Computed values

r²SCAN run on V4C3 (space group R-3m), (10-11) surface, 7.5 Å thin film finished: surface energy = 3.57 J/m^2
HSE06 run on Hf2Ge (space group I4/mcm), (101) surface, 10.2 Å thin film (remark: doubtful: it includes the strain energy of another functional's geometry) finished: surface energy = 2.18 J/m^2
r²SCAN run on Ta5W4Zn (space group P4/mmm), (101) surface, 9.5 Å thin film finished: surface energy = 3.43 J/m^2
LDA run on BaIr2 (space group P4332), (001) surface, 6.7 Å thin film (remark: doubtful: it includes the strain energy of another functional's geometry) finished: surface energy = 1.87 J/m^2
AM05 run on Co2PtNi4 (space group Imm2), (010) surface, 7.0 Å thin film (remark: doubtful: it includes the strain energy of another functional's geometry) finished: surface energy = 2.85 J/m^2
r²SCAN run on Hf2VN3 (space group P-3m1), (10-10) surface, 5.4 Å thin film (remark: doubtful) finished: surface energy = 2.38 J/m^2
r²SCAN run on V3Ir (space group Fm-3m), (110) surface, 4.2 Å thin film finished: surface energy = 2.82 J/m^2
SevenNet-l3i5 (machine-learned potential) run on MnP-type rhodium monoarsenide, (100) surface, 8.4 Å thin film finished: surface energy = 1.02 J/m^2
r2SCAN+SOC run on Zr2NbPd (space group P4/mmm), (110) surface, 7.1 Å thin film (remark: doubtful: it includes the strain energy of another functional's geometry) finished: surface energy = 1.98 J/m^2
r2SCAN+SOC run on RhPt3 (space group I4/mmm), (100) surface, 3.9 Å thin film (remark: doubtful: it includes the strain energy of another functional's geometry) finished: surface energy = 2.18 J/m^2
r²SCAN run on Al2PAs (space group P-6m2), (11-20) surface, 9.1 Å film finished: surface energy = 0.00 J/m^2
r²SCAN run on BeCN2 (space group I-4m2), (100) surface, 14.8 Å thin film finished: surface energy = 0.50 J/m^2